1. LaSbAl2O6 [I-42m]: DFT (r2SCAN) theoretical band gap 2.08 eV
2. Al₂LuLaO₆ [#121]: HSE06@PBE theoretical band gap 5.58 eV